surface reaction H2O2(ads) → OOH(ads) + H(ads) on Mo(110) precovered with 2.3 ethylcyclopentadienyl groups per nm², lateral cell area: 1.75 nm² | rev-vdW-DF2 (remark: this method missed its lab check on clean surfaces' barriers; any barrier to entering the layer is left out; only an estimate, as no saddle converged; the top lies below the separated reactants or products) | energy of the transition state relative to the gas-phase reactant: -0.59 eV
hydroxylated (0001) surface of α-Al2O3 at a bridging OH coverage of 15.3 nm⁻², those unreacted O-H bonds that were held in place (16 per cell) around the step O-H* + SiMe3(NMe2) → O-SiMe3* + HNMe2, A_cell = 1.4 nm² | finite-field PBEsol (remark: not checked against measurements; the product may have lower forms; each bond is taken as a local mode) | summed infrared intensity of their stretches (after the step, field normal to the surface): 79 km/mol